Simulation summary

* monoclinic AgSr6N in C2/m: r2SCAN+rVV10 elastic modulus c11 42.9 GPa, elastic modulus c12 12.0 GPa, elastic modulus c13 15.1 GPa, elastic modulus c22 29.4 GPa, elastic modulus c23 4.5 GPa, elastic modulus c33 38.4 GPa
* orthorhombic GaZn2Ba in Amm2: r2SCAN elastic modulus c11 87.9 GPa, elastic modulus c12 32.3 GPa, elastic modulus c13 23.6 GPa, elastic modulus c22 91.2 GPa, elastic modulus c23 21.7 GPa, elastic modulus c33 70.4 GPa
* K2CaP2O7 in P21/c: r2SCAN elastic modulus c44 21.5 GPa, elastic modulus c55 19.4 GPa, elastic modulus c66 37.2 GPa, elastic modulus c15 2.2 GPa, elastic modulus c25 -13.0 GPa, elastic modulus c35 -4.7 GPa
* tetragonal GaZnPtMn in I-4m2: r2SCAN elastic modulus c11 222 GPa, elastic modulus c12 89.2 GPa, elastic modulus c13 128 GPa, elastic modulus c33 161 GPa, elastic modulus c44 83.0 GPa, elastic modulus c66 54.4 GPa
* hexagonal Ru3VY2 in P6_3/mmc: r2SCAN elastic modulus c11 223 GPa, elastic modulus c12 119 GPa, elastic modulus c13 115 GPa, elastic modulus c33 251 GPa, elastic modulus c44 15.1 GPa
* monoclinic AgMg11Ba in C2/m: r2SCAN elastic modulus c46 1.4 GPa
* Ni7Pt4 in P-1: r2SCAN elastic modulus c44 94.9 GPa, elastic modulus c55 80.7 GPa, elastic modulus c66 101 GPa, elastic modulus c14 14.2 GPa, elastic modulus c15 -22.7 GPa, elastic modulus c16 13.8 GPa
* orthorhombic Ir6W5V in Immm: r2SCAN elastic modulus c11 501 GPa, elastic modulus c12 229 GPa, elastic modulus c13 306 GPa, elastic modulus c22 604 GPa, elastic modulus c23 231 GPa, elastic modulus c33 502 GPa
* Hf4Rh7Si6 in Im-3m: r2SCAN elastic modulus c11 319 GPa, elastic modulus c12 152 GPa, elastic modulus c44 123 GPa
* ternary skutterudite Rh2Ge3Se3 in R-3: r2SCAN elastic modulus c15 0.5 GPa
* Sc2VO5 in C2: r2SCAN+U elastic modulus c11 306 GPa, elastic modulus c12 117 GPa, elastic modulus c13 126 GPa, elastic modulus c22 337 GPa, elastic modulus c23 112 GPa, elastic modulus c33 300 GPa
* triclinic SrBaSi4O4N4 in P1: r2SCAN elastic modulus c45 12.0 GPa, elastic modulus c46 10.3 GPa, elastic modulus c56 11.0 GPa
* orthorhombic Pt6B in Fddd: r2SCAN elastic modulus c44 17.4 GPa, elastic modulus c55 38.5 GPa, elastic modulus c66 35.3 GPa
* GdScS3 in Pnma: r2SCAN elastic modulus c11 175 GPa, elastic modulus c12 57.4 GPa, elastic modulus c13 62.6 GPa, elastic modulus c22 118 GPa, elastic modulus c23 46.5 GPa, elastic modulus c33 116 GPa
* PdF2-type cobalt(II) fluoride: r2SCAN+U elastic modulus c11 196 GPa, elastic modulus c12 94.3 GPa, elastic modulus c44 50.8 GPa
* tetragonal AlIrRhHf in I-4m2: r2SCAN elastic modulus c11 314 GPa, elastic modulus c12 177 GPa, elastic modulus c13 169 GPa, elastic modulus c33 331 GPa, elastic modulus c44 109 GPa, elastic modulus c66 154 GPa
* monoclinic Pt4SrP6 in C2/c: r2SCAN elastic modulus c11 253 GPa, elastic modulus c12 137 GPa, elastic modulus c13 66.6 GPa, elastic modulus c22 271 GPa, elastic modulus c23 73.2 GPa, elastic modulus c33 313 GPa
* Dy2Ni3Si5 in Ibam: r2SCAN elastic modulus c11 246 GPa, elastic modulus c12 113 GPa, elastic modulus c13 96.0 GPa, elastic modulus c22 240 GPa, elastic modulus c23 90.8 GPa, elastic modulus c33 232 GPa
* H2BOF3 in P21/c: r2SCAN+rVV10 elastic modulus c11 24.8 GPa, elastic modulus c12 8.5 GPa, elastic modulus c13 18.0 GPa, elastic modulus c22 34.6 GPa, elastic modulus c23 5.8 GPa, elastic modulus c33 29.5 GPa
* monoclinic AuPtTe4 in C2/m: r2SCAN+rVV10 elastic modulus c44 51.0 GPa, elastic modulus c55 39.3 GPa, elastic modulus c66 23.0 GPa, elastic modulus c15 -30.4 GPa, elastic modulus c25 5.8 GPa, elastic modulus c35 -12.1 GPa
* Rb2Hg2PdBr8 in C2/m: r2SCAN+rVV10 elastic modulus c11 39.8 GPa, elastic modulus c12 10.2 GPa, elastic modulus c13 11.3 GPa, elastic modulus c22 29.4 GPa, elastic modulus c23 8.3 GPa, elastic modulus c33 26.1 GPa
* monoclinic AgBSe2 in P2_1: r2SCAN+rVV10 elastic modulus c44 27.8 GPa, elastic modulus c55 18.5 GPa, elastic modulus c66 8.9 GPa, elastic modulus c15 -3.2 GPa, elastic modulus c25 -2.6 GPa, elastic modulus c35 -0.5 GPa
* triclinic NaSb5O8 in P-1: r2SCAN elastic modulus c24 13.4 GPa, elastic modulus c25 2.4 GPa, elastic modulus c26 5.1 GPa, elastic modulus c34 8.0 GPa, elastic modulus c35 -8.9 GPa, elastic modulus c36 5.5 GPa
* triclinic C8H6O2N2S4 in P-1: r2SCAN+rVV10 elastic modulus c24 -2.0 GPa, elastic modulus c25 1.2 GPa, elastic modulus c26 -6.4 GPa, elastic modulus c34 -7.6 GPa, elastic modulus c35 -11.8 GPa, elastic modulus c36 5.2 GPa